Calculated properties

Crystal  Symmetry  Case  measured  Method  Remark  Result
Zn2TiO4  P4322  Te substituting for Zn (6-fold site), 1 in 8  undoped Zn2TiO4 (cubic inverse spinel, Fd-3m): optical gap 3.44 eV (direct Tauc plot, phase assigned within multiphase powder, diffuse reflectance Tauc plot)  HSE06  doubtful  calculated max. energy gap near EF 1.381 eV
L12 TiIr₃  -  vanadium on the iridium site, sublattice concentration 1/24  -  SevenNet-l3i5 (machine-learned potential)  -  substitutional energy 0.44 eV